DFT results

compound  system  theory  remark  mean bond length of Cl bound to 1 cation (at the face with the higher vacuum level) [Å]  mean Bader charge of Cl bound to 1 cation (at the face with the higher vacuum level) [e]  mean d(M–O_2c) on the higher-E_vac face [angstrom]  average partial charge (Bader) of O with cation coordination number 2 at the higher-vacuum-level termination [e]  mean d(M–O_3c) on the higher-E_vac face [angstrom]  average partial charge (Bader) of O with cation coordination number 3 at the higher-vacuum-level termination [e]
m-ZrO2 (001) slab in vacuum (P21/c, 6 cation layers)  double-sided HCl adsorption, 1 per side per 27 Å² cell  r²SCAN+rVV10  not checked against measurements; sensitive to the arrangement of H  2.49  -0.70  1.98  -1.25  2.08  -1.30